A substitutional N impurity at the O site complexed with a substitutional N impurity at the O site in cubic yttria (charge -1, spin 1/2, about C2 symmetry, nucleus: Y with 1 N at 2.29 Å and 5 O at 2.29 to 2.34 Å, 2.29 Å from the atom with the most spin, mean of 2 alike) was studied in HSE06 (remark: this charge is never the stable one; the isotropic part lacks core polarization), where its isotropic hyperfine constant a of yttrium-89 equals 3.05 MHz and its ⁸⁹Y dipolar hyperfine coupling constant T (A∥ = A_iso + 2T) equals -0.27 MHz.